RPA@r²SCAN gives MnPdN2 (space group I-42d, no. 122) a ΔEf of 0.3 eV per atom.